DFT results

MgAu$_{6}$Zn$_{12}$ [No. 148] was studied in r²SCAN, where its D(E$_{F}$) equals 0.24 per eV per atom.
LaRh$_{3}$ [No. 194] was studied in r²SCAN, where its D(E$_{F}$) equals 0.86 per eV per atom.
Within r²SCAN, ordered TiGa$_{0.2}$Al$_{0.8}$ [No. 123] is found to have a D(E$_{F}$) of 0.75 per eV per atom.
NbBe2 [Fd-3m] was studied in r²SCAN, where its D(E$_{F}$) equals 0.46 per eV per atom.
Zr$_{4}$N$_{3}$ [No. 139] was studied in r²SCAN, where its D(E$_{F}$) equals 0.48 per eV per atom.
Within r²SCAN, Ag$_{8}$In$_{2}$Sn [No. 12] is found to have a D(E$_{F}$) of 0.26 per eV per atom.
Within r²SCAN, Zr$_{2}$Pd$_{4}$In$_{3}$ [No. 164] is found to have a D(E$_{F}$) of 0.47 per eV per atom.
TcBe$_{22}$ [No. 227] was studied in r²SCAN, where its D(E$_{F}$) equals 0.14 per eV per atom.
Within r²SCAN, Mn2Se3 [C2/m] is found to have a D(E$_{F}$) of 0.26 per eV per atom.
BaAg7Al5 [Imm2] was studied in r²SCAN, where its D(E$_{F}$) equals 0.27 per eV per atom.
Within r²SCAN, YPt$_{7}$ [No. 225] is found to have a D(E$_{F}$) of 1.08 per eV per atom.
GdSbSe [No. 129] was studied in r2SCAN+rVV10, where its D(E$_{F}$) equals 0.017 per eV per atom.
Within r²SCAN, Sc$_{2}$Rh$_{3}$Al$_{9}$ [No. 15] is found to have a D(E$_{F}$) of 0.34 per eV per atom.
CaRh$_{3}$ZnGa [No. 187] was studied in r²SCAN, where its D(E$_{F}$) equals 0.47 per eV per atom.
La$_{2}$Pt$_{5}$Si [No. 44] was studied in r²SCAN, where its D(E$_{F}$) equals 0.25 per eV per atom.
Zr$_{2}$Ni$_{2}$Cu [No. 127] was studied in r²SCAN, where its D(E$_{F}$) equals 0.68 per eV per atom.
CaRh2GaSi [I4mm] was studied in r²SCAN, where its D(E$_{F}$) equals 0.38 per eV per atom.
Within r²SCAN, YScTa$_{2}$Ge$_{2}$ [No. 99] is found to have a D(E$_{F}$) of 0.36 per eV per atom.
YPdAl [No. 57] was studied in r²SCAN, where its D(E$_{F}$) equals 0.66 per eV per atom.
YScCTe [No. 164] was studied in r²SCAN, where its D(E$_{F}$) equals 0.14 per eV per atom.
Ti$_{2}$MoRh [No. 123] was studied in r²SCAN, where its D(E$_{F}$) equals 0.61 per eV per atom.
Within r²SCAN, Sc3Cu2Ga3 [Cmcm] is found to have a D(E$_{F}$) of 0.46 per eV per atom.
SrNi$_{2}$Zn$_{2}$ [No. 139] was studied in r²SCAN, where its D(E$_{F}$) equals 0.47 per eV per atom.
Y5Sc [Cm] was studied in r²SCAN, where its D(E$_{F}$) equals 0.86 per eV per atom.
YAg$_{2}$Zn$_{2}$ [No. 12] was studied in r²SCAN, where its D(E$_{F}$) equals 0.34 per eV per atom.
Ti$_{2}$Fe$_{4}$Al$_{3}$ [No. 164] was studied in r²SCAN, where its D(E$_{F}$) equals 0.17 per eV per atom.
Y6Co2Ru [Immm] was studied in r²SCAN, where its D(E$_{F}$) equals 0.72 per eV per atom.
Within r²SCAN, SrLa$_{3}$Pd$_{8}$ [No. 160] is found to have a D(E$_{F}$) of 0.45 per eV per atom.
ordered Zr$_{0.5}$Ti$_{0.5}$Rh [No. 123] was studied in r²SCAN, where its D(E$_{F}$) equals 0.89 per eV per atom.
Within r2SCAN+rVV10, Ba2GaGeTe5 [Cmc21] is found to have a D(E$_{F}$) of 0.36 per eV per atom.
MnZn2 [I4/mmm] was studied in r²SCAN, where its D(E$_{F}$) equals 0.36 per eV per atom.
Within r²SCAN, NdAuAs2 [Pnma] is found to have a D(E$_{F}$) of 0.11 per eV per atom.